Computed values

compound; space group; case; method; remark; result
Mg4Pd2Sn5; P2/m, no. 10; Sb_Sn center (site 2 of 3), 1 in 15; SCAN+rVV10; doubtful; density of states within about 0.4 eV of the Fermi level 0.379 states/eV per atom
TiMo3S2Se6; Cm, no. 8; As_S center (next to 3 Mo), 1 in 4; HSE06+D3(BJ); -; density of states within about 0.4 eV of the Fermi level 0.237 states/eV per atom
Zr4NiCu; P4/mcc, no. 124; Cu_Zr[0] center, 24-atom cell; r²SCAN; -; density of states within about 0.4 eV of the Fermi level 1.052 states/eV per atom
Ti2Ni; Fd-3m, no. 227; Ge_Ni center, 1 in 8; PBEsol; -; density of states within about 0.4 eV of the Fermi level 1.355 states/eV per atom
TaCoNi2; I-4m2, no. 119; (100) surface, 3.6 Å film; HSE06; doubtful: it includes the strain energy of another functional's geometry; surface energy 2.9 J/m²
SrPd2Sb2; P4/nmm, no. 129; (100) surface, 11.6 Å film; r²SCAN; -; surface energy 0.7 J/m²
TaV2Ge6; C222, no. 21; Hf_V center, 1 in 8; HSE06; -; density of states within about 0.4 eV of the Fermi level 0.317 states/eV per atom
BaAuAl2Ge; I4mm, no. 107; Sb_Ge center, 1 in 5; optB88-vdW; doubtful: it includes the strain energy of another functional's geometry; substitution energy -0.1 eV